DFT results

| compound | symmetry | theory | remark | bulk modulus [GPa] |
|---|---|---|---|---|
| intermetallic Pt₂Fe₇ | P-31m | EAM (force field) | doubtful: the cell is unstable against strain in DFT | 146 |